Simulation summary

DD-PBE0 run on O-vacancy defect in an a-In-Zn-O film composition of In:Zn = 1:1 (atomic), 25 sampled sites that can trap electrons, Fermi level at the conduction band minimum (remark: a learned potential made the glass; not checked against measurements) finished: share of sites whose stable charge is +2 = 56 %, share of sites whose stable charge is 0 = 44 %